DFT results

RPBE predicts that Si-site Sb at the (011) twin boundary in NiSi (MnP structure type) (one segregated atom for every 0.66 nm² of boundary) (remark: not checked against measurements) has a Rice-Wang strengthening energy per solute atom (positive = strengthening, negative = embrittling), solute in its most stable site on either fracture surface of -1.97 eV.

DFT (PBEsol) gives Ni solute at the Σ3 (112)[11̄0] STGB in fcc Cu (one segregated atom for every 0.63 nm² of boundary) (remark: only its sign in r2SCAN was checked against measurements) a Rice-Wang strengthening energy per solute atom (positive = strengthening, negative = embrittling), solute in its most stable site on either fracture surface of 0.01 eV.

DFT (PBEsol) gives As substituting for Si at the coincidence interface of B20 CoSi(001) with Ti-terminated TiN(111) (one solute atom per 1.15 nm², matched at 6:15 surface cells, rotated by 0°, TiN strained by 1.5% and -2.4%) (remark: the same calculation in r2SCAN missed its lab check; an idealized interface, with no sites tried inside the TiN; the interface was relaxed in a higher electronic state; the conductor would break within itself first) an effect of solute on work of separation, per solute atom, Rice-Wang (positive = cohesion-enhancing, negative = embrittling), CoSi-side fracture surface carrying the solute of -0.74 eV.

r2SCAN meta-GGA predicts that O in hcp Ru at the symmetric tilt grain boundary with boundary plane (101̄2) and rotation axis [12̄10] (one segregated atom for every 0.69 nm² of boundary) (remark: only its sign was checked against measurements) has a change in Griffith work of interfacial separation per solute atom (Rice-Wang, negative if embrittling), solute kept at the site where cleavage finds it of -3.23 eV and a segregation-induced change in ideal work of fracture per unit area, solute staying at its as-cleaved site of -0.76 J m-2.

DFT (PBEsol) predicts that substitutional Cu on W sites at the (114)[11̄0] symmetric tilt grain boundary of C11b-WSi₂ (one segregated atom for every 0.82 nm² of boundary) (remark: not checked against measurements) has a Rice-Wang strengthening energy per solute atom (positive = strengthening, negative = embrittling), solute in its most stable site on either fracture surface of -1.25 eV.

r2SCAN meta-GGA gives iron at the coincidence-lattice interface of copper (111) with the (0001) face of β-phase Si₃N₄ (area per solute 0.50 nm², supercell with 9:1 surface cells, rotation angle 0°, in-plane strains in Si₃N₄ of -0.3% and -0.3%) (remark: this method missed its lab check; an idealized interface, with no sites tried inside the Si3N4; the conductor would break within itself first; the fracture surfaces are metastable) a change in Griffith work of interfacial separation per solute atom (Rice-Wang, negative if embrittling), solute on the copper fracture surface of 0.52 eV and a ΔW_sep (solute on the Cu fracture surface) of 0.17 J m-2.

DFT (PBEsol) predicts that Cl_Ti at the (131) twin boundary in C54 TiSi₂ (0.73 nm² of boundary area per solute atom, cell axes in order of increasing length a, b, c) (remark: not checked against measurements; a lower, rearranged form isn't counted) has a change in Griffith work of interfacial separation per solute atom (Rice-Wang, negative if embrittling), solute kept at the site where cleavage finds it of -3.74 eV.

r2SCAN meta-GGA gives Ta at the Σ13 symmetric tilt grain boundary of bcc Mo with boundary plane (431) and tilt axis [1̄11] (one segregated atom for every 1.01 nm² of boundary) (remark: only its sign was checked against measurements) a Rice-Wang strengthening energy per solute atom (positive = strengthening, negative = embrittling), solute in its most stable site on either fracture surface of 0.23 eV and a change in work of separation per area, solute in the most favourable surface site on either side of the fracture of 0.04 J m-2.

RPBE predicts that Cu at the Σ9 (221)[1-10] symmetric tilt grain boundary in fcc Ir (one solute atom per 0.89 nm²) (remark: only its sign in r2SCAN was checked against measurements) has a Rice-Wang strengthening energy per solute atom (positive = strengthening, negative = embrittling), solute in its most stable site on either fracture surface of -0.60 eV.

r2SCAN meta-GGA predicts that Ti at the coincidence interface of Mo(110) with Ti-terminated TiN(111) (area per solute 0.98 nm², supercell with 14:13 surface cells, rotation angle 0.8°, in-plane strains in TiN of 0.2% and -2.7%) (remark: this method missed its lab check; an idealized interface, with no sites tried inside the TiN) has an effect of solute on work of separation, per solute atom, Rice-Wang (positive = cohesion-enhancing, negative = embrittling), TiN-side fracture surface carrying the solute of 1.23 eV and a change in work of separation per unit area, solute on the TiN fracture surface of 0.20 J m-2.

r2SCAN meta-GGA predicts that interstitial C at the coincidence interface of tetragonal MoSi2(110) with N-terminated WC-type TaN(0001) (one solute atom per 0.71 nm², matched at 4:9 surface cells, rotated by 0.1°, TaN strained by 2.8% and 2.5%) (remark: this method missed its lab check; an idealized interface, with no sites tried inside the TaN; the fracture surfaces are metastable; the host has moments that may be an artifact) has an effect of solute on work of separation, per solute atom, Rice-Wang (positive = cohesion-enhancing, negative = embrittling), MoSi₂-side fracture surface carrying the solute of -0.43 eV and a change in work of separation per unit area, solute on the MoSi₂ fracture surface of -0.10 J m-2.

RPBE+D4 predicts that interstitial F at the coincidence interface of Pnma NiSi(010) with two sheets of graphene (one solute atom per 1.13 nm², matched at 4:21 surface cells, rotated by 12.6°, graphene strained by 2.4% and 1%) (remark: the same calculation in r2SCAN missed its lab check; an idealized interface, with no sites tried inside the graphene) has a Rice-Wang work-of-separation change ΔW_sep per segregated atom ending up on the exposed graphene (positive if strengthening) of 3.33 eV.